Calculated properties

compound	space group	case	functional	remark	result	observed
ScBi2AlO6	#148	-	MACE-MPA-0 (machine-learned potential)	-	Voigt–Reuss–Hill shear modulus 65.22 GPa; aggregate Young's modulus Y (VRH) 160.6 GPa; stiffness matrix element C11 216.8 GPa; stiffness matrix element C12 76.10 GPa; stiffness matrix element C13 30.23 GPa; stiffness matrix element C33 197.0 GPa	-
In2GaAsSb2	#31	-	PET-OMat-S (machine-learned potential)	-	Voigt–Reuss–Hill shear modulus 23.05 GPa; aggregate Young's modulus Y (VRH) 58.58 GPa; Poisson's ratio (Voigt–Reuss–Hill average) 0.271; HV (empirical estimate) 3.480 GPa; longitudinal wave velocity of the polycrystalline aggregate 3.699 km/s; aggregate shear-wave velocity VS 2.074 km/s	-
ScIn2GaO6	R3	-	PBE	-	Voigt–Reuss–Hill shear modulus 66.05 GPa; aggregate Young's modulus Y (VRH) 174.7 GPa; stiffness matrix element C11 280.6 GPa; stiffness matrix element C12 144.3 GPa; stiffness matrix element C13 104.7 GPa	-
MgCdZn2O4	#156	ordered P3m1 structure with 30% unlike-atom pairs	MACE-MPA-0 (machine-learned potential)	-	Voigt–Reuss–Hill shear modulus 31.65 GPa; aggregate Young's modulus Y (VRH) 86.44 GPa; stiffness matrix element C11 149.6 GPa; stiffness matrix element C12 84.43 GPa; stiffness matrix element C13 80.32 GPa; stiffness matrix element C33 178.3 GPa	-
ScCu2InO4	P-3m1	-	MACE-MPA-0 (machine-learned potential)	-	Voigt–Reuss–Hill shear modulus 36.15 GPa; aggregate Young's modulus Y (VRH) 98.79 GPa; stiffness matrix element C11 175.5 GPa; stiffness matrix element C12 71.12 GPa; stiffness matrix element C13 86.01 GPa; stiffness matrix element C33 316.1 GPa	-
CdSnN2	#160	-	PET-MAD-S 1.6 (machine-learned potential)	-	Voigt–Reuss–Hill shear modulus 41.24 GPa; aggregate Young's modulus Y (VRH) 110.7 GPa; stiffness matrix element C11 185.6 GPa; stiffness matrix element C12 86.20 GPa; stiffness matrix element C13 73.91 GPa; stiffness matrix element C33 209.7 GPa	-
WMoN2	#58	-	PET-OMat-S (machine-learned potential)	-	Voigt–Reuss–Hill shear modulus 222.7 GPa; aggregate Young's modulus Y (VRH) 551.2 GPa	-
FeCo2Ni	#166	-	PET-OMat-S (machine-learned potential)	-	Voigt–Reuss–Hill shear modulus 55.30 GPa; aggregate Young's modulus Y (VRH) 146.9 GPa; stiffness matrix element C11 274.3 GPa; stiffness matrix element C12 114.3 GPa; stiffness matrix element C13 60.96 GPa; stiffness matrix element C33 266.7 GPa	-
antiperovskite Mn3PdN	Pm-3m	-	PET-OMat-S (machine-learned potential)	not the ground state	Voigt–Reuss–Hill shear modulus 40.49 GPa; aggregate Young's modulus Y (VRH) 111.9 GPa; stiffness matrix element C11 211.1 GPa; stiffness matrix element C12 131.1 GPa; stiffness matrix element C44 40.80 GPa; Poisson's ratio (Voigt–Reuss–Hill average) 0.382	-
cubic CaSiO3 perovskite	#221	-	revPBE	-	Voigt–Reuss–Hill shear modulus 143.2 GPa; aggregate Young's modulus Y (VRH) 343.9 GPa; stiffness matrix element C11 310.3 GPa; stiffness matrix element C12 132.1 GPa; stiffness matrix element C44 196.9 GPa	-
wurtzite InAs	-	-	PBE	-	Voigt–Reuss–Hill shear modulus 24.37 GPa; aggregate Young's modulus Y (VRH) 62.61 GPa; stiffness matrix element C11 83.57 GPa; stiffness matrix element C12 35.48 GPa; stiffness matrix element C13 25.14 GPa; stiffness matrix element C33 97.39 GPa	InAs (F-43m): Young's modulus 76 GPa (polycrystal); InAs (zincblende, F-43m): shear modulus 31.4 GPa (isotropic polycrystal average)
MoRu2Al	#225	cell parameters taken from NbRu2Al	PET-MAD-S 1.6 (machine-learned potential)	-	Voigt–Reuss–Hill shear modulus 78.69 GPa; aggregate Young's modulus Y (VRH) 208.9 GPa; stiffness matrix element C11 297.9 GPa; stiffness matrix element C12 153.8 GPa; stiffness matrix element C44 83.44 GPa; Poisson's ratio (Voigt–Reuss–Hill average) 0.328	-